DFT results

| formula | symmetry | case | theory | remark | result |
|---|---|---|---|---|---|
| PdAuMg | I4mm | - | GGA-PBEsol | doubtful: the cell is unstable against strain in DFT | elastic tensor component C$_{11}$ 103.1 GPa; elastic tensor component C$_{12}$ 129.9 GPa; elastic tensor component C$_{13}$ 121.0 GPa; elastic tensor component C$_{33}$ 158.6 GPa; elastic tensor component C$_{44}$ 65.28 GPa |
| BeOsGe | I4mm | - | GGA-PBEsol | - | computed minimum direct band gap 1.315 eV |
| TiSi3C4 | R3m | - | PET-OMat-S (machine-learned potential) | - | lowest optical phonon frequency at Γ (imaginary shown as negative) 108.8 cm-1 |
| PoCl | C2/m | +2.25% biaxial strain in the (001) plane, other dimensions held | DFT-LDA | doubtful: it relaxed to a cell whose proportions differ from the given one's by over 8% | lowest optical phonon frequency at Γ (imaginary shown as negative) 34.38 cm-1 |
| NiCuAs2 | P-3m1 | - | GAM | - | lowest optical phonon frequency at Γ (imaginary shown as negative) 84.86 cm-1 |
| In$_{2}$Te | R$\bar{3}$m | at 6 GPa | r²SCAN | - | electronic density of states near the Fermi level (within about 0.2 eV) 0.306 states/eV per atom |
| Zn$_{3}$S$_{2}$Te | Imm2 | - | DD-r2SCANH | - | computed E$_{g}$ 2.39 eV |
| Sc2NS | R3m | - | DFT-LDA | - | computed E$_{g}$ 0.00 eV |
| CaSiN$_{2}$ | I$\bar{4}$2d | at 15 GPa | HSE06+BSE | - | E$_{b}$ (lowest direct exciton) 0.535 eV; first bright exciton energy E$_{X}$ 5.059 eV; refractive index at 589 nm including excitonic effects 2.223 |
| Ru4NiPd3Si4 | I-42m | - | HSE | - | electronic density of states near the Fermi level (within about 0.4 eV) 0.369 states/eV per atom; spin polarization near the Fermi level -23.37 %; largest single-site spin moment (m$_{max}$) 1.079 μB |
| monoclinic Cs3RbLi2P2 | Pm, no. 6 | -3% uniaxial strain along [100] | PET-OMAD-S (machine-learned potential) | - | V/N 32.7 Å^3/atom |
| Fr$_{2}$BaSrF$_{6}$ | Fm$\bar{3}$m | +1% biaxial strain in the (111) plane | PET-MAD-S 1.6 (machine-learned potential) | - | V/N 24.4 Å^3/atom |
| TaW$_{3}$Ru$_{2}$ | Cmmm | - | GGA-PBEsol | - | E$_{f}$ 0.06 eV per atom |
| WMo$_{2}$Se$_{2}$Te$_{4}$ | P$\bar{6}$m2 | - | r2SCAN+rVV10 | - | V/N 24.7 Å^3/atom |
| Cu$_{2}$Ge | Fm$\bar{3}$m | - | r²SCAN | - | density ρ 7.461 g/cm^3; average distance from each atom to its closest neighbor 2.435 Å; a-axis length 5.623 Å; mean bond length between the Cu site and its 4 nearest neighbours 2.435 Å |
| KAg3SnSe4 | P-43m | - | GAM | - | elastic tensor component C$_{44}$ 1.63 GPa; Poisson's ratio from the Hill-averaged bulk and shear moduli 0.428; speed of sound (longitudinal, polycrystalline) 2.141 km/s; polycrystalline shear wave velocity 0.759 km/s; Debye characteristic temperature from elastic data 77.96 K |
| CaInAlCl$_{6}$ | P312 | - | GGA-PBEsol | - | Voigt–Reuss–Hill shear modulus 6.81 GPa; isotropic Young's modulus in the Voigt–Reuss–Hill (VRH) scheme 18.33 GPa; elastic tensor component C$_{11}$ 38.43 GPa; elastic tensor component C$_{12}$ 23.84 GPa; elastic tensor component C$_{13}$ 13.81 GPa; elastic tensor component C$_{33}$ 18.39 GPa |
| CaZrPd$_{2}$ | P4/mmm | - | SevenNet-l3i5 (machine-learned potential) | - | lowest optical phonon frequency at Γ (imaginary shown as negative) 67.73 cm-1 |
| Cu6AsN | Fm-3m | - | BLYP | - | CBM effective mass 0.35 m_e |
| TiAuNiAl | F$\bar{4}$3m | - | BEEF-vdW | - | V/N 15.0 Å^3/atom |
| GaGeIO$_{6}$ | P312 | - | evGW0@r2SCAN | - | computed minimum direct band gap 3.200 eV |
| In$_{2}$GaN$_{3}$ | P$\bar{3}$m1 | at 15 GPa | TASK | - | computed minimum direct band gap 2.120 eV |
| Ti$_{3}$Ta$_{2}$NbMn$_{3}$Ru$_{3}$ | Cmm2 | - | PET-OMat-S (machine-learned potential) | - | lowest optical phonon frequency at Γ (imaginary shown as negative) 110.5 cm-1 |
| LaHfP$_{2}$ | R$\bar{3}$m | - | GGA-PBEsol | - | lowest optical phonon frequency at Γ (imaginary shown as negative) 107.7 cm-1; ρ$_{ab}$ (phonon-limited, 300 K) 17.48 μΩ-cm; c-axis electron-phonon resistivity at room temperature 18.98 μΩ-cm; electron-phonon coupling strength λ 0.307; electron mean free path (EMFP) at room temperature 8.933 nm |
| AuAgAl2 | P4/mmm | - | GGA-PBEsol | without LO-TO splitting | top zone-centre optical mode 321 cm-1 |
| Tl$_{2}$VF$_{6}$ | Fm$\bar{3}$m | - | sX-LDA | - | total magnetic moment per atom 0.11 μB per atom |
| PbGe$_{8}$C | R3m | - | DFT-LDA | - | E$_{f}$ 0.40 eV per atom |
| ordered Cd$_{0.375}$Zn$_{0.625}$S | P3m1 | - | r²SCAN | - | CBM effective mass 0.18 m_e |
| Ba2SrAu | P4/mmm | - | r2SCAN+SOC | - | electronic density of states near the Fermi level (within about 0.2 eV) 1.000 states/eV per atom; avg. Fermi velocity v$_{F}$ 3.163 10⁵ m/s |
| CaGa$_{3}$ | Pm$\bar{3}$m | - | MACE-MPA-0 (machine-learned potential) | - | E$_{f}$ -0.33 eV per atom |
| Sr2GaSi | Amm2 | - | GGA-PBEsol | doubtful | electron-phonon coupling strength λ 0.271; electron mean free path (EMFP) at room temperature 5.077 nm |
| Sn2Si3Ge5 | R3m | - | r²SCAN | - | V/N 24.2 Å^3/atom |